tantalum cobalt antimonide Ta4Co5Sb5 (space group I-4) / r2SCAN with spin–orbit coupling / valence spin splitting 11 meV / valence spin splitting coefficient α 0.15 eV Å / conduction spin splitting 22 meV / conduction spin splitting coefficient α 0.20 eV Å
UAs2O6 (space group C2/m) / r2SCAN with spin–orbit coupling / valence spin splitting 0.00 meV / valence spin splitting coefficient α 0.00 eV Å / conduction spin splitting 0.00 meV / conduction spin splitting coefficient α 0.00 eV Å
C15H19NO3 (space group P21) / r2SCAN with spin–orbit coupling / valence spin splitting 0.00 meV / conduction spin splitting 0.00 meV
C17H10BrNO4 (space group P2_1) / r2SCAN with spin–orbit coupling / valence spin splitting 4 meV / conduction spin splitting 1 meV
rubidium potassium magnesium antimonide RbKMg2Sb2 (space group P4mm) / r2SCAN with spin–orbit coupling / valence spin splitting 0.00 meV / conduction spin splitting 0.00 meV
C19H9F6O3P (space group R-3c) / r2SCAN with spin–orbit coupling / valence spin splitting 0.00 meV / valence spin splitting coefficient α 0.00 eV Å / conduction spin splitting 0.00 meV / conduction spin splitting coefficient α 0.00 eV Å
Cs4PoO5 (space group I4) / r2SCAN with spin–orbit coupling / valence spin splitting 1 meV / conduction spin splitting 0.00 meV
Li4MgPoO6 (space group C2) / r2SCAN with spin–orbit coupling / valence spin splitting 0.00 meV / conduction spin splitting 0.00 meV